Ca2HfO6Ta (#146); hybrid DFT (HSE06); computed electronic band gap: 0.00 eV
As2SbSn4 (#5); hybrid DFT (HSE06); computed electronic band gap: 0.00 eV
NbSe12Y6 (#148); hybrid DFT (HSE06); computed electronic band gap: 0.00 eV
BiH6V (#148); LDA+U; computed electronic band gap: 0.95 eV
ordered Ba2CaSn0.5Ge0.5Te4 (#12); GLLB-SC; computed electronic band gap: 2.64 eV
Sc6MoO12 (R-3); hybrid DFT (HSE06); computed electronic band gap: 3.77 eV
Rh5Mn (P-3m1); rVV10; computed electronic band gap: 0.00 eV
InGa2P2Sb (Imm2), +1% biaxial strain in the (010) plane; DFT-PBEsol; computed electronic band gap: 0.00 eV
Co4Ru5 (#139), +2% uniaxial strain along [110], other dimensions held; DFT-PBEsol; computed electronic band gap: 0.00 eV
C11H20N2O3 (#1), at 2 GPa; HSE06+D3(BJ); computed electronic band gap: 6.40 eV
GaBN2 (P-6m2), at 1 GPa; TASK; computed electronic band gap: 2.25 eV
MnNaO2 (#2); LDA+U; computed electronic band gap: 2.23 eV
NbHf2Te3SSe2 (Cm); DFT (r2SCAN); computed electronic band gap: 0.00 eV
CuPt7 (#225), at 10 GPa; hybrid DFT (HSE06); computed electronic band gap: 0.00 eV
C4H6N4O3S2 (P-1), at 3 GPa; N12; computed electronic band gap: 3.23 eV
HLiSeZn (#166); hybrid DFT (HSE06); computed electronic band gap: 3.25 eV